Simulation summary

According to r2SCAN + Landauer transport, S at the Σ9 (111)/(-1-15)[1-10] asymmetric tilt grain boundary in fcc Cu (substituting for Cu, 3.01 solute atoms per nm²) (remark: this method missed its lab check on pure metals' clean boundaries; a lower structure may exist; may not be converged) has a solute contribution to the specific grain boundary resistance of 0.229 fΩ m², a specific resistance of 0.372 fΩ m², a mean electron reflection probability for incidence from the (111) grain of 29.0 %, a mean electron reflection probability for incidence from the (-1-15) grain of 29.9 % and a Landauer–Büttiker conductance per unit area of 0.7919 ×10¹⁵ S/m².

According to r2SCAN + Landauer transport, the Ta impurity in a Σ3(110) twist boundary of BCC Mo (taking the place of molybdenum atoms, 2.37 solute atoms per square nanometre) (remark: this method missed its lab check on pure metals' clean boundaries; the solute hardly binds there; the solute's site lies off the boundary plane; may not be converged) has a solute contribution to the specific grain boundary resistance of 0.048 fΩ m², a specific resistance of 0.808 fΩ m², a mean electron reflection probability of 48.3 % and a Landauer–Büttiker conductance per unit area of 0.5978 ×10¹⁵ S/m².

At the r2SCAN + Landauer transport level, N solute at the (11-22)[1-100] STGB in hcp Ru (interstitial segregant, 1.06 atoms/nm² of boundary) (remark: this method missed its lab check on pure metals' clean boundaries; may not be converged) shows a solute contribution to the specific grain boundary resistance of 0.048 fΩ m², a specific resistance of 0.440 fΩ m², a mean electron reflection probability of 42.5 % and a Landauer–Büttiker conductance per unit area of 0.9661 ×10¹⁵ S/m².

According to r2SCAN + Landauer transport, asymmetric CSL boundary of fcc Rh with an O interstitial, Σ75, 52.2°, (3 -4 0)/(2 -11 10) (position 148 in the MLIP stability order of 164 sites (most stable = 1), coverage of 0.92 solute atoms per nm²) (remark: this method missed its lab check on pure metals' clean boundaries) has a solute contribution to the specific grain boundary resistance of 0.038 fΩ m², a specific resistance of 0.452 fΩ m², a mean electron reflection probability for incidence from the (3 -4 0) grain of 51.5 %, a mean electron reflection probability for incidence from the (2 -11 10) grain of 51.0 % and a Landauer–Büttiker conductance per unit area of 1.135 ×10¹⁵ S/m².

According to r2SCAN + Landauer transport, interstitial F at the Σ7 (321)[-111] symmetric tilt grain boundary in CsCl-type NiAl (solute coverage 3.26 atoms/nm²) (remark: this method missed its lab check on pure metals' clean boundaries; the solute changed the boundary's structure; may not be converged) has a solute contribution to the specific grain boundary resistance of 0.239 fΩ m², a specific resistance of 0.979 fΩ m², a mean electron reflection probability of 50.6 % and a Landauer–Büttiker conductance per unit area of 0.5169 ×10¹⁵ S/m².

At the PBEsol + Landauer transport level, N at the Σ = 9 (221)[1-10] symmetric tilt grain boundary in fcc Ir (interstitial segregant, 4.51 atoms/nm² of boundary) (remark: the same calculation in r2SCAN missed its lab check on pure metals' clean boundaries; may not be converged) shows a solute contribution to the specific grain boundary resistance of 0.1 fΩ m², a specific resistance of 0.710 fΩ m², a mean electron reflection probability of 58.4 % and a Landauer–Büttiker conductance per unit area of 0.8220 ×10¹⁵ S/m².

At the r2SCAN + Landauer transport level, C_i at the Σ3 (111)[1-10] STGB in CsCl-type RuAl (solute coverage 6.49 atoms/nm²) (remark: this method missed its lab check on pure metals' clean boundaries; the solute hardly binds there; the solute's site lies off the boundary plane; the solute changed the boundary's structure; may not be converged) shows a solute contribution to the specific grain boundary resistance of 0.52 fΩ m², a specific resistance of 2.02 fΩ m², a mean electron reflection probability of 73.7 % and a Landauer–Büttiker conductance per unit area of 0.3651 ×10¹⁵ S/m².